crystal, space group, case, method, result
Ag-Au compound Ag5Au2, "I4/mmm, No. 139", -, r2SCAN, ΔHf -0.02 eV per atom
Pd-Ni-In compound PdNi2In, "P4/mmm, No. 123", +2% (001) biaxial strain, r2SCAN, mean atomic volume 14.0 Å3/atom
Sr2NbN3, C2/c, +2% biaxial strain in the (001) plane, HSE06, calculated minimum direct band gap 3.462 eV; strain energy 5.690 meV per atom; ⟨σ∥⟩ (tension positive) 2.692 GPa
D022 vanadium trialuminide, -, "under biaxial strain of +2% in the (110) plane, other dimensions fixed", HSE06, calculated Eg 0.00 eV